Mn3Sm2Sb4S12 (P-1, No. 2) / r2SCAN meta-GGA (remark: 4f levels left out) / calculated band gap: 1.19 eV; vs lab value: Mn3Sm2Sb4S12 (C2/m): optical gap = 1.5 eV